Simulation summary

rev-vdW-DF2 run on SiCl4 adsorbed on Si-terminated C54-TiSi2(111) precovered with 10.3 Cl per nm², 1.36 nm² cell (remark: this method missed its lab check on clean surfaces; the surface itself rearranges; the layer rearranges into a lower form than its reference; an adsorbed state may be short-lived; the layer has a lower arrangement that the search missed; may include a further rebuilding of the surface) finished: Ead (negative = bound) = -0.41 eV, shift in adsorption energy vs. the clean surface (positive if weaker) = -0.03 eV
r²SCAN+rVV10 run on O3 adsorbed on the clean IrO2(110) surface, coverage 0.83 per nm², intact (remark: this method missed its lab check; the thin slab distorts) finished: energy of adsorption, negative when adsorption is favorable = -3.89 eV
ωB97M-V//r²SCAN+rVV10 run on C2H6 adsorbed on the clean In0.5Ga0.5As(110) surface, coverage 0.69 per nm², intact (remark: the same calculation in r2SCAN+rVV10 missed its lab check; the alloy is an ordered stand-in) finished: energy of adsorption, negative when adsorption is favorable = -0.34 eV
r²SCAN+rVV10//rev-vdW-DF2 run on MoCl5 adsorbed on Si-terminated Mo3Si(110) precovered with 8.9 Si per nm², 1.35 nm² cell (remark: the same calculation in rev-vdW-DF2 missed its lab check on clean surfaces; it may split as it lands) finished: Ead (negative = bound) = -3.09 eV, shift in adsorption energy vs. the clean surface (positive if weaker) = 0.81 eV
r²SCAN+rVV10 run on RuCp2 adsorbed on hydroxylated α-Al2O3(1-102), with 4.1 terminal OH and 4.1 bridging OH per nm², coverage 0.82 per nm², intact (remark: not checked against measurements) finished: energy of adsorption, negative when adsorption is favorable = -0.81 eV
r²SCAN+rVV10//rev-vdW-DF2 run on Al(N(CH3)2)3 adsorbed on Al-terminated θ-CuAl2(001) precovered with 3.8 N(CH3)2 per nm², 1.83 nm² cell (remark: the same calculation in rev-vdW-DF2 missed its lab check on clean surfaces; the surface itself rearranges; the layer rearranges into a higher form than its reference, and a lower one may exist) finished: Ead (negative = bound) = -0.74 eV, shift in adsorption energy vs. the clean surface (positive if weaker) = 2.18 eV
RPBE-D3//r²SCAN+rVV10 run on N2H4 adsorbed on amine-functionalized monoclinic HfO2(001) with bridging NH2 and bridging OH at 3.8 and 3.8 per nm², respectively, coverage 0.95 per nm², intact (remark: not checked against measurements; the surface is metastable, as it has a lower form) finished: energy of adsorption, negative when adsorption is favorable = -0.96 eV
r²SCAN+rVV10//rev-vdW-DF2 run on CH3 adsorbate on the Si-terminated (111) surface of CoSi2 precovered with 3.4 C₂H₅C₅H₄ per nm², 1.49 nm² cell (remark: the same calculation in rev-vdW-DF2 missed its lab check on clean surfaces; the layer has a lower arrangement that the search missed) finished: Ead (negative = bound) = -2.16 eV
HSE06-D3//r²SCAN+rVV10 run on hexafluoroacetylacetone (enol) adsorbed on a free monolayer of h-BN, coverage 0.74 per nm², intact (remark: not checked against measurements) finished: energy of adsorption, negative when adsorption is favorable = -0.47 eV
RPBE-D3//r²SCAN+rVV10 run on aniline adsorbed on diamond(111), with one H on each top C atom, coverage 1.14 per nm², intact (remark: not checked against measurements) finished: energy of adsorption, negative when adsorption is favorable = -0.48 eV
HSE06-D3//r²SCAN+rVV10 run on OH adsorbed on AlN(10-10), with one OH on each top Al and one H on each top N, coverage 1.08 per nm², intact (remark: not checked against measurements; the surface is metastable, as it has a lower form; at best metastable, as a reacted form is lower in r2SCAN+rVV10; a bond of the surface opens) finished: energy of adsorption, negative when adsorption is favorable = -0.35 eV
r²SCAN+rVV10//rev-vdW-DF2 run on N2H4 adsorbed on Rh(211) precovered with 2.8 CH2CHCH2 per nm², 1.07 nm² cell (remark: the same calculation in rev-vdW-DF2 missed its lab check on clean surfaces; the slab's lower magnetic state isn't used) finished: Ead (negative = bound) = -1.52 eV, shift in adsorption energy vs. the clean surface (positive if weaker) = 0.45 eV
ωB97M-V//r²SCAN+rVV10 run on Hf(NEtMe)4 adsorbed on GaN(0001), with OH on three in four of the top Ga atoms and H2O on the rest, coverage 0.95 per nm², intact (remark: not checked against measurements; the slab has an unscreened polarization field; the surface is metastable, as it has a lower form) finished: energy of adsorption, negative when adsorption is favorable = -0.98 eV
optB88-vdW//rev-vdW-DF2 run on MoOCl3 on Si-precovered Mo(110) (10.7 Si/nm²), 1.12 nm² cell (remark: the same calculation in rev-vdW-DF2 missed its lab check on clean surfaces; the surface itself rearranges) finished: Ead (negative = bound) = -2.39 eV
rev-vdW-DF2 run on SiH3CH3 adsorbed on Co/Si-terminated CoSi(100) precovered with 3.4 CH2CHCH2 per nm², 1.17 nm² cell (remark: this method missed its lab check on clean surfaces; the layer rearranges into a higher form than its reference, and a lower one may exist) finished: Ead (negative = bound) = -0.70 eV
rev-vdW-DF2 run on CH3C(CH2)OH on η2-CuAl(001), Al/Cu termination, axes chosen so that b < c < a (remark: this method missed its lab check) finished: Ead (negative = bound) = -1.71 eV, formation energy (gas-phase references: CH4, H2O, H2) = 1.64 eV